compound; space group; theory; small-sphere absorption in water over the 400–700 nm range [μm²/μm³]; small-sphere absorption in water over the 700–1350 nm range [μm²/μm³]
BiGaO6Sb; P-31c, trigonal; r2SCAN; 14; 10
ordered YMg0.2Zn0.8; P4/mmm, tetragonal; r2SCAN; 18; 6.3
GaPt5Ti; P4/mmm, tetragonal; r2SCAN; 6.8; 2.2
Ba3Ge3In2; Cmcm, orthorhombic; r2SCAN; 11; 3.5
GaGe3Pd4Sr2; P-4m2, tetragonal; r2SCAN; 38; 4.6
Ba3Ir4Zn4; I-43m; r2SCAN; 22; 3.2
AlGa8Zn5; I-4, tetragonal; r2SCAN; 4.9; 1.5
TiV4W5; P4/mmm; r2SCAN; 11; 5.0